Computed values

Task: estimate the r2SCAN+rVV10 result for the (-111) surface of monoclinic ZrO2, bare at first, after ligand exchange of 10.5 O per nm² at a ratio of 2 F per O (cell area 1.33 nm²) (remark: a rebuilt layer, which a real surface needn't reach; from a provisional projection).
Answer: mean F-Zr ICOHP for added F bonded to 2 Zr -3.75 eV and ICOBI_avg (F–Zr) for added F with 2 F–Zr bonds 0.41

Q: What does HSE06-D3(BJ)//r2SCAN+rVV10 give for the reaction O-H* + In(NMe2)3 → O-In(NMe2)2* + HNMe2 (first ligand exchange) on hydroxylated rutile SnO2(110), with 4.7 terminal OH and 4.7 bridging OH per nm² (1.29 nm² cell) (remark: not checked against measurements; sensitive to the slab's thickness)?
A: The reaction energy after desorption of the gaseous product, relative to the separated reactants is -1.34 eV, the energy of reaction from isolated reactants to adsorbed products, before any product desorbs is -2.73 eV and the product desorption energy is 1.39 eV.